{"compound": "β-Si₃N₄", "space_group": "P6₃/m", "system": "Fe-on-Si substitution, charge -2, spin 2, about Cs symmetry, nucleus: N with 2 Si at 1.66 Å and 1 Fe at 1.97 Å, 1.97 Å from the atom with the most spin", "method": "PBEsol on HSE06 geometries", "isotropic part of the nitrogen-14 hyperfine tensor [MHz]": 3.32, "nitrogen-14 anisotropic hyperfine parameter (A∥ − a)/2 [MHz]": 0.61, "net spin within the atom's Voronoi cell [electrons]": 0.103}